Calculated properties

In5GaAs5Sb in Cm, S substituting for As (site 1 of 5), 1 in 15 by PBEsol → theoretical highest occupied to lowest unoccupied eigenvalue gap 0.000 eV
trigonal Ti3HfC2Se2 in P3m1, substitutional B on the C site (next to 3 Hf and 3 Ti), 1 in every 8 substituted by HSE06 → theoretical highest occupied to lowest unoccupied eigenvalue gap 0.000 eV